Calculated properties

Q: What does r²SCAN give for orthorhombic bismuthyl fluoride (BiOF) (Pbcm, #57)?
A: The energy of formation is -1.95 eV per atom.

Q: What does r²SCAN give for tetragonal OsRuSrP<sub>2</sub> (I-4m2, #119)?
A: The energy of formation is -0.91 eV per atom.

Q: What does r2SCAN+U give for monoclinic FeSr<sub>2</sub>F<sub>6</sub> (P2<sub>1</sub>/c, #14)?
A: The energy of formation is -3.62 eV per atom.

Task: estimate the r2SCAN+rVV10 result for tetragonal ordered KI<sub>0.2</sub>Br<sub>0.8</sub> (I4/mmm, #139).
Answer: energy of formation -1.91 eV per atom

Q: What does r2SCAN+U give for In2TiF6 (P-3m1)?
A: The energy of formation is -2.85 eV per atom.

Task: estimate the r2SCAN+U result for rhombohedral Cr<sub>2</sub>MnNiO<sub>6</sub> (R3, #146).
Answer: energy of formation -2.01 eV per atom

Q: What does r²SCAN give for rhombohedral SrRhB<sub>2</sub>O<sub>6</sub> (R-3, #148)?
A: The energy of formation is -2.25 eV per atom.

Task: estimate the r²SCAN result for Ac2CdZrO6 (P21/c).
Answer: energy of formation -3.24 eV per atom

Q: What does r2SCAN+rVV10 give for orthorhombic SrNaKBr<sub>4</sub> (Imma, #74)?
A: The energy of formation is -2.07 eV per atom.

Q: What does r²SCAN give for tetragonal Ga<sub>4</sub>Ag<sub>5</sub> (I4/mmm, #139)?
A: The energy of formation is 0.09 eV per atom.

Task: estimate the r2SCAN+U result for Na2Fe(SO4)2·4H2O (P21/c).
Answer: energy of formation -1.51 eV per atom

Q: What does r²SCAN give for triclinic NaCuI<sub>3</sub>O<sub>9</sub> (P-1, #2)?
A: The energy of formation is -0.60 eV per atom.

Task: estimate the r2SCAN+rVV10 result for monoclinic Th<sub>4</sub>GeAsTe<sub>2</sub> (P2/m, #10).
Answer: energy of formation -1.31 eV per atom

Q: What does r²SCAN give for monoclinic Co<sub>2</sub>Sr<sub>2</sub>CP<sub>2</sub> (C2/m, #12)?
A: The energy of formation is -0.62 eV per atom.

Q: What does r²SCAN give for orthorhombic CeSrS<sub>3</sub> (Pnma, #62)?
A: The energy of formation is -2.21 eV per atom.

Q: What does r2SCAN+rVV10 give for orthorhombic C<sub>5</sub>H<sub>9</sub>N<sub>2</sub>O<sub>8</sub>Tb (C222<sub>1</sub>, #20)?
A: The energy of formation is -1.09 eV per atom.

Q: What does r²SCAN give for orthorhombic Sn<sub>2</sub>InPd<sub>2</sub>RhY<sub>3</sub> (Amm2, #38)?
A: The energy of formation is -0.96 eV per atom.

Q: What does r2SCAN+U give for Fe3VSb2(PO4)6 (P1)?
A: The energy of formation is -2.19 eV per atom.

Task: estimate the r²SCAN result for Na<sub>3</sub>CoSn<sub>3</sub>S<sub>8</sub> (No. 166).
Answer: energy of formation -0.77 eV per atom

Task: estimate the r²SCAN result for body-centered cubic elemental thallium.
Answer: energy of formation 0.01 eV per atom

Q: What does r2SCAN+rVV10 give for rhombohedral In<sub>3</sub>MgNa<sub>3</sub>Cl<sub>8</sub> (R-3m, #166)?
A: The energy of formation is -1.66 eV per atom.

Q: What does r²SCAN give for monoclinic Ga<sub>3</sub>Zr<sub>4</sub>Sc<sub>2</sub>C<sub>3</sub> (C2/c, #15)?
A: The energy of formation is -0.78 eV per atom.

Task: estimate the r²SCAN result for TaWAl2 (Pm).
Answer: energy of formation -0.18 eV per atom

Task: estimate the r²SCAN result for trigonal Cs<sub>2</sub>CeP<sub>2</sub>O<sub>8</sub> (P-3m1, #164).
Answer: energy of formation -2.78 eV per atom